Ba3Sc2Cr2As2O5 in I4/mmm, -2% biaxial strain in the (100) plane by r²SCAN => magnetic moment 0.00 μB/atom
Ta4CoAl3 in #8 by GGA-PBEsol => magnetic moment 0.07 μB/atom
CoSeS in #31, magnetic ordering: ferromagnetic by GGA-PBEsol => magnetic moment 0.09 μB/atom
FePbGe in #46 by GGA-PBEsol => magnetic moment 0.54 μB/atom